First-principles data

GeVF5 [C2/c] was studied in r²SCAN+U (remark: not an altermagnet), where its spin polarisation of the current along its most favourable direction equals 0.00 %, its largest altermagnetic band splitting equals 0.00 eV and its avg. altermagnetic splitting ΔE_avg equals 0.000 eV.

the copper indium oxide Cu3InO6 [C2/m] was studied in DFT (r2SCAN) (remark: the magnetic order is undecided), where its maximum magnetic moment on an individual atom equals 0.62 μB, its magnetization equals 0.14 T, its absolute DOS spin polarization at EF equals 42 % and its energy of the lowest non-ferromagnetic order relative to the ferromagnetic state equals -22 meV per magnetic atom.

the protactinium chromium silicide Pa2CrSi2 [Cmcm] was studied in DFT (r2SCAN), where its E_form equals -0.38 eV per atom.

the bismuth copper tin sulfide BiCu3SnS4 [P-42m] was studied in r²SCAN+rVV10, where its net magnetization equals 0.00 μB per atom.

the calcium gallium silicide CaGa5Si3 [P21/m] was studied in DFT (r2SCAN), where its net magnetization equals 0.00 μB per atom.

Within r²SCAN+U, the zinc cobalt oxide ZnCo3O4 [I-42m] is found to have an E_form of -1.34 eV per atom.

Within r²SCAN+rVV10, ZnSc2O3(TeO3) [P21/c] (no spin) is found to have an E_form of -2.59 eV per atom.

the molybdenum rhenium oxide Mo5Re3O24 [P1] was studied in r²SCAN+U, where its E_form equals -1.87 eV per atom.

the iron ruthenium germanide Fe2Ru3Ge [R-3m] was studied in DFT (r2SCAN), where its V/N equals 13.3 Å³ per atom.

Within r²SCAN+rVV10, Bi2Sb2S3(10-17) surface [R-3m] is found to have a surface energy of 0.60 J/m2.

BaFe2O3(OH)2·9H2O [P-1] was studied in r²SCAN+U+rVV10, where its elastic shear modulus equals 12 GPa and its Young's modulus (Y) equals 31 GPa.

the rhodium germanide RhGe4 [P3121] was studied in DFT (r2SCAN), where its E_form equals -0.13 eV per atom.

the potassium vanadium molybdenum oxide KVMoO6 [Cm] was studied in r²SCAN+rVV10, where its net magnetization equals 0.00 μB per atom.

the copper scandium oxide Cu3ScO3 [Pccm] was studied in DFT (r2SCAN), where its V/N equals 13.6 Å³ per atom.

Within r²SCAN+rVV10, the lanthanum bismuth oxide LaBiO2 [P21/m] is found to have a volumetric mass density of 7.23 g/cm³, an E_compound − E_competing phases of 91 meV per atom and a cohesion energy of 5.66 eV per atom.

Within DFT (r2SCAN), orthorhombic LuMnO3 is found to have an elastic shear modulus of 80 GPa and a Young's modulus (Y) of 209 GPa.

Within hybrid DFT (HSE06), Li6SbH2I [Fm-3m] is found to have a theoretical smallest direct band-gap energy Eg,dir of 2.33 eV and a theoretical Eg (with SOC) of 2.32 eV.

CaCeBiAuO6 [P2/m] was studied in DFT (PBEsol), where its E_form equals -2.04 eV per atom.

Within DFT (r2SCAN), MnIrGa intermetallic [I-4m2] is found to have a maximum magnetic moment on an individual atom of 3.75 μB, a magnetization of 0.00 T, an absolute DOS spin polarization at EF of 0.00 % and an energy of the lowest non-ferromagnetic order relative to the ferromagnetic state of -283 meV per magnetic atom.

Within DFT (r2SCAN), the barium strontium oxide BaSr2O3 [P-3m1] is found to have an elastic shear modulus of 50 GPa and a Young's modulus (Y) of 126 GPa.

Within DFT (r2SCAN), ScFeOs2 intermetallic [Fm-3m] is found to have an E_form of 0.02 eV per atom.

Cs8TeSe3 [Pm] was studied in hybrid DFT (HSE06), where its theoretical electronic band gap equals 2.68 eV.

Within DFT (r2SCAN), the barium yttrium tungsten arsenide Ba3YWAs5 [P-1] is found to have a V/N of 32.3 Å³ per atom.

the sodium magnesium nickel oxide NaMg6NiO8 [I4/mmm] (double counting: following, bands: r2scan, kelvin: 600) was studied in r²SCAN+DMFT at 600 K, paramagnetic, where its largest long-lived local moment along one axis in paramagnetic DMFT equals 0.95 μB and its max. local √⟨m_z²⟩ (DMFT) equals 1.30 μB.